Simulation summary

crystal & space group & case & method & computed minimum vertical band gap [eV] \\
\hline
RbIBr & Cm & on the lattice of CsIBr & HISS & 2.370 \\
Rb$_{2}$ZrI$_{3}$Br$_{3}$ & R-3m & at 1 GPa & HSE06 & 2.779 \\